rhombohedral BiKSTe (space group R3m) by PET-OMat-S+D3(BJ) (machine-learned potential) (remark: without LO-TO splitting) -> highest-frequency Γ mode without LO–TO splitting 210 cm⁻¹
tetragonal LiAu3Y4 (space group P4/mmm) by r²SCAN (remark: without LO-TO splitting) -> highest-frequency Γ mode without LO–TO splitting 326 cm⁻¹
Zn3V2O8 (space group P-1), at 10 GPa by r²SCAN (remark: without LO-TO splitting) -> highest-frequency Γ mode without LO–TO splitting 885 cm⁻¹
cubic Lu3MgO (space group Pm-3m) by MACE-MPA-0 (machine-learned potential) (remark: without LO-TO splitting) -> highest-frequency Γ mode without LO–TO splitting 280 cm⁻¹
tetragonal SnAu2MgSr (space group I-4m2) by SevenNet-0 (machine-learned potential) (remark: without LO-TO splitting) -> highest-frequency Γ mode without LO–TO splitting 187 cm⁻¹
Ba2ScRuO6 (space group R-3m), on the lattice of Ba2LaRuO6 by GGA-PBEsol (remark: without LO-TO splitting) -> highest-frequency Γ mode without LO–TO splitting 598 cm⁻¹
rhombohedral CaLi2Na2P2 (space group R-3m) by PET-OMAD-S (machine-learned potential) (remark: without LO-TO splitting) -> highest-frequency Γ mode without LO–TO splitting 407 cm⁻¹
cubic InFe2Nb (space group Fm-3m), +2% biaxial strain in (110), no Poisson relaxation by HSE (remark: without LO-TO splitting) -> highest-frequency Γ mode without LO–TO splitting 268 cm⁻¹